Computed values

Re1 Se1 Te1 (No. 187); PBE+D3(BJ); magnetic moment: 0.09 μB per atom
Cu3 Fe3 Sn2 (No. 187); PW91; magnetic moment: 0.86 μB per atom